DFT-PBE gives NbTaC2 (space group P-6m2, No. 187) a DOS near E_F (about ±0.2 eV) of 0.433 states/eV per atom and an average Fermi velocity of 6.176 10⁵ m/s.

DFT-PBEsol predicts that ZrWN2 (space group Imm2) (remark: doubtful) has a DOS near E_F (about ±0.2 eV) of 0.044 states/eV per atom.

DFT-PBEsol predicts that AuY (space group Pm-3m, No. 221) (keeping the YCu lattice) has a DOS near E_F (about ±0.2 eV) of 0.623 states/eV per atom and an average Fermi velocity of 6.168 10⁵ m/s.

TPSS gives MnNbO4 (space group I-4m2) a DOS near E_F (about ±0.2 eV) of 0.245 states/eV per atom, a spin polarization near the Fermi level of 81.90 % and a largest local spin magnetic moment μ_spin of 3.637 μB.

DFT-PBE gives MnFeAs (space group P-62m) (-3% biaxial strain in the (10-10) plane) (remark: doubtful) a DOS near E_F (about ±0.2 eV) of 0.427 states/eV per atom and a spin polarization near the Fermi level of -39.42 %.

WC predicts that TlZn3PAs2 (space group P-6m2, No. 187) (under biaxial strain of +0.5% in the (0001) plane) has a DOS near E_F (about ±0.2 eV) of 0.503 states/eV per atom.

DFT-PBE predicts that Ti2Zr3N5 (space group C2/m, No. 12) (under biaxial strain of -4.5% in the (100) plane) has a DOS near E_F (about ±0.2 eV) of 0.367 states/eV per atom, an energy relative to the unstrained structure of 88.27 meV/atom and an avg. in-plane stress (+ = tension) of -30.50 GPa.

DFT-PBEsol gives a two-dimensional structure of AlPd4RuI2 a DOS near E_F (about ±0.2 eV) of 0.877 states/eV per atom.

WC predicts that Cd2Rh (space group P4/mmm, No. 123) (under biaxial strain of +0.8% in the (001) plane) has a DOS near E_F (about ±0.2 eV) of 0.376 states/eV per atom, an average Fermi velocity of 7.206 10⁵ m/s, an energy relative to the unstrained structure of 1.148 meV/atom and an avg. in-plane stress (+ = tension) of 1.095 GPa.

DFT-PBEsol gives TiBiO3 (space group Pm-3m, No. 221) (2 GPa) a DOS near E_F (about ±0.2 eV) of 0.446 states/eV per atom.

DFT-PBE predicts that TaNb2TiSi4 (space group Pmm2, No. 25) has a DOS near E_F (about ±0.2 eV) of 0.452 states/eV per atom.

DFT-PBEsol predicts that antiperovskite La3InN (space group Pm-3m) (-3% biaxial strain in the (001) plane, other dimensions held) has a DOS near E_F (about ±0.2 eV) of 0.498 states/eV per atom, an energy relative to the unstrained structure of 28.86 meV/atom and an avg. in-plane stress (+ = tension) of -6.289 GPa.

DFT-PBEsol gives Bi2SnZn (space group R3m, No. 160) (+1.5% shear deformation between [11-20] and [0001]) a DOS near E_F (about ±0.2 eV) of 0.160 states/eV per atom, an average Fermi velocity of 6.130 10⁵ m/s, an energy relative to the unstrained structure of 0.247 meV/atom and a shear stress component of 0.167 GPa.

DFT (LDA) predicts that Fe2IrPd2Ni3 (space group Pmm2) has a DOS near E_F (about ±0.2 eV) of 0.945 states/eV per atom, a spin polarization near the Fermi level of -33.32 % and a largest local spin magnetic moment μ_spin of 3.096 μB.

WC gives HfWCSi (space group R3m) (+0.8% biaxial strain in the (0001) plane) a DOS near E_F (about ±0.2 eV) of 0.260 states/eV per atom and an average Fermi velocity of 3.486 10⁵ m/s.

DFT-PBEsol gives WC (space group Cmcm) (-1.2% uniaxial strain along [100]) a DOS near E_F (about ±0.2 eV) of 0.429 states/eV per atom, an average Fermi velocity of 7.115 10⁵ m/s, an energy relative to the unstrained structure of 2.869 meV/atom and a uniaxial stress σ (positive in tension) of -6.434 GPa.

BLYP predicts that a two-dimensional structure of NbTaS4 has a DOS near E_F (about ±0.2 eV) of 0.775 states/eV per atom.

DFT (LDA) gives Ga2NAs (space group P3m1) a DOS near E_F (about ±0.2 eV) of 0.141 states/eV per atom.

revPBE+D3(BJ) predicts that SnCaLi (space group P6_3/mmc, No. 194) (remark: doubtful) has a DOS near E_F (about ±0.2 eV) of 0.535 states/eV per atom.

DFT (LDA) gives Pd4GeSi3 (space group Pm, No. 6) a DOS near E_F (about ±0.2 eV) of 0.238 states/eV per atom.

DFT-PBEsol predicts that NiCoIrSi6 (space group I4mm, No. 107) (6 GPa) has a DOS near E_F (about ±0.2 eV) of 0.289 states/eV per atom.

DFT-PBE gives Sn4FeMn (space group I422, No. 97) a DOS near E_F (about ±0.2 eV) of 0.618 states/eV per atom, a spin polarization near the Fermi level of -17.74 % and a largest local spin magnetic moment μ_spin of 2.592 μB.

DFT (LDA) gives CuInBi (space group I4mm) a DOS near E_F (about ±0.2 eV) of 0.424 states/eV per atom.

DFT-PBE gives Al2Mn3Nb3 (space group R3m, No. 160) a DOS near E_F (about ±0.2 eV) of 0.857 states/eV per atom, a spin polarization near the Fermi level of -11.37 % and a largest local spin magnetic moment μ_spin of 2.084 μB.

DFT-PBEsol predicts that TlCe3 (space group Pm-3m, No. 221) (under biaxial strain of +3% in the (001) plane) has a DOS near E_F (about ±0.2 eV) of 3.368 states/eV per atom, an average Fermi velocity of 1.152 10⁵ m/s, a spin polarization near the Fermi level of 42.10 %, a largest local spin magnetic moment μ_spin of 0.703 μB, an energy relative to the unstrained structure of 8.123 meV/atom and an avg. in-plane stress (+ = tension) of 1.892 GPa.

r2SCAN+rVV10 gives HfAg3 (space group Pm-3m) a DOS near E_F (about ±0.2 eV) of 1.038 states/eV per atom, an average Fermi velocity of 3.643 10⁵ m/s, a shear modulus (VRH average) of 27.34 GPa, an E_VRH of 76.32 GPa, an elastic stiffness coefficient c11 of 138.5 GPa and an elastic stiffness coefficient c12 of 113.5 GPa.

DFT (LDA) predicts that K2TeBrF6 (space group Fm-3m) (at 4 GPa) has a DOS near E_F (about ±0.2 eV) of 0.294 states/eV per atom.

DFT-PBE predicts that TiAl (titanium aluminide) (space group P-6m2, No. 187) (under biaxial strain of +1.6% in the (11-20) plane) has a DOS near E_F (about ±0.2 eV) of 1.213 states/eV per atom, an average Fermi velocity of 2.949 10⁵ m/s, an energy relative to the unstrained structure of 3.087 meV/atom and an avg. in-plane stress (+ = tension) of 2.296 GPa.

DFT-PBEsol predicts that MoFeSi2 (space group P2_1, No. 4) has a DOS near E_F (about ±0.2 eV) of 0.781 states/eV per atom, a spin polarization near the Fermi level of 3.54 % and a largest local spin magnetic moment μ_spin of 0.268 μB.

DFT-PBEsol gives a two-dimensional structure of Nb2Se3S (+0.75% in-plane biaxial strain) a DOS near E_F (about ±0.2 eV) of 0.800 states/eV per atom, an energy relative to the unstrained structure of 1.181 meV/atom and a mean in-plane stress (σ_xx + σ_yy)/2 (negative in compression) of 0.972 N/m.

DFT-r2SCAN predicts that Ga2Pt3La (space group P6/mmm, No. 191) (under biaxial strain of +1% in the (0001) plane) has a DOS near E_F (about ±0.2 eV) of 0.334 states/eV per atom, an energy relative to the unstrained structure of 3.258 meV/atom and an avg. in-plane stress (+ = tension) of 2.644 GPa.

DFT-PBEsol gives MnPd2Co2 (space group R3m, No. 160) (under biaxial strain of -2.4% in the (0001) plane) (remark: doubtful) a DOS near E_F (about ±0.2 eV) of 1.354 states/eV per atom, a largest local spin magnetic moment μ_spin of 2.807 μB and an energy relative to the unstrained structure of 14.63 meV/atom.